Simulation summary

With r²SCAN, we obtain for Fe<sub>2</sub>Al<sub>5</sub>Ge<sub>3</sub> (Cm, No. 8) a largest atomic magnetic moment of 1.83 Bohr magnetons, a spontaneous magnetization of 0.00 T and a modulus of the electron spin polarization P(E<sub>F</sub>) of 0.00 %.
With r²SCAN, we obtain for MnGeO<sub>4</sub> (I4<sub>1</sub>md, No. 109) a heat of formation of -1.91 eV per atom.
Calculations on GaNb<sub>3</sub>N<sub>6</sub> (R3, No. 146) with r²SCAN yield a heat of formation of -0.80 eV per atom.
Calculations on Cu<sub>3</sub>AlO<sub>6</sub> (C2/m, No. 12) with r2SCAN+U yield a magnetic moment of 0.00 μ_B/atom.
With r2SCAN+U, we obtain for TiVO<sub>4</sub> (Amm2, No. 38) a shear modulus μ of 107 GPa and an elastic modulus (E) of 272 GPa.
With r²SCAN, we obtain for MgReN<sub>3</sub> (Cmme, No. 67) a heat of formation of -0.36 eV per atom.
With r2SCAN+rVV10, we obtain for silicon monosulfide (Pmna, No. 53) a shear modulus μ of 24 GPa and an elastic modulus (E) of 57 GPa.
Calculations on BiNi<sub>3</sub>O<sub>6</sub> (Pc, No. 7) with r2SCAN+U+rVV10 yield an atomic volume of 10.4 Å³/atom.
With r²SCAN, we obtain for CuIn2GeO6 (Pnma) a heat of formation of -1.61 eV per atom.
Calculations on BiV<sub>5</sub>O<sub>10</sub> (P1, No. 1) with r2SCAN+U (remark: not an altermagnet) yield a transport spin polarization for the optimal current direction of 0.00 %, a maximum altermagnetic splitting ΔE<sub>max</sub> of 0.00 eV and an average altermagnetic (AM) splitting of opposite-spin bands of 0.000 eV.
Calculations on Mg<sub>2</sub>NbN<sub>3</sub> (C2/c, No. 15) with HSE06 yield a theoretical direct gap E<sub>g</sub>^dir of 1.72 eV.
With r²SCAN, we obtain for Lu8Zr2V2Mo3Fe15 (R-3m) a heat of formation of -0.05 eV per atom.